Computed values

TaIrTe4 (Cm) by r²SCAN+rVV10 => nearest-neighbour bond length d(Ta–Te) 2.64 Å, nearest-neighbour bond length d(Ir–Te) 2.67 Å